DFT results

Formula & Symmetry & System & Method & Ionization energy [eV] \\
\hline
CuSeO$_{4}$·5H$_{2}$O (01$\bar{1}$) surface & P$\bar{1}$ & terminated by H (out of SeH) over OH (out of O$_{2}$H), O (out of OH), H, H (out of OH), O (out of O$_{2}$H), OH, Se (out of SeH) and H, from the bulk band edges & r2SCAN+rVV10 & 6.1 \\